Calculated properties

- Ge(110), with one F on each top Ge atom, etch step (*Ge)GeF3 + Br2(g) → *GeBr + GeBrF3(g) (Br2 breaking the last Ge-Ge back bond; once the site has reacted with 2 F2), 1.36 nm² cell: HSE06-D3(BJ)//r²SCAN+rVV10 (remark: not checked against measurements) ΔE (separated reactants → separated products) -2.26 eV
- gallium arsenide, B substituting for Ga next to Sn substituting for Ga, charge +1, Cs symmetry, atom: the defect's B, with 4 As as neighbours: r²SCAN on-site force constant along the stiffest axis (all other atoms fixed) 9.56 eV/Å², on-site force constant along the intermediate principal axis (all other atoms fixed) 9.46 eV/Å², self-force constant along the softest principal axis with the rest of the lattice frozen 8.99 eV/Å²
- aluminum nitride, Hf substituting for Al next to Zr substituting for Al, charge -1, spin 1/2, about Cs symmetry, nucleus: Hf with 5 N at 2.08 to 2.86 Å, part of the defect, 2.78 Å from the atom with the most spin: DD-PBE0 on HSE06 geometries (remark: hardly checked against measurements for such a metal; the isotropic part lacks core polarization) isotropic component of the ¹⁷⁷Hf hyperfine tensor 35.9 MHz, axial part (A∥ − A_iso)/2 of the ¹⁷⁷Hf hyperfine tensor 13.7 MHz
- In dangling bond (backed by two As and two O) with added F near the interface of Al2O3 on In-terminated InAs(001), InAs side, 1.0 Å from interface 1, i.e. the upper (001) face of InAs with cation termination meeting Al2O3: HISS (remark: one site in one model; shallow levels aren't counted; a lower structure may be missing; the passivant also bonds to other atoms) thermodynamically stable charge state for all Fermi levels in the InAs gap 0.00 e